Calculated properties

Sr2MgAu (Amm2, #38) by r2SCAN => ⟨V_Bader⟩(Sr) 25.2 Å3, ⟨V_Bader⟩(Mg) 32.0 Å3, ⟨V_Bader⟩(Au) 52.5 Å3